Calculated properties

Within r2SCAN+U, Sr2Ni(SeO3)3 [P-1] is found to have a formation energy of -1.80 eV/atom. Within r2SCAN meta-GGA, BaZn(CO<sub>3</sub>)F<sub>2</sub> [P6<sub>3</sub>/m] is found to have an isochoric specific heat at 298 K of 0.488 J/(g K).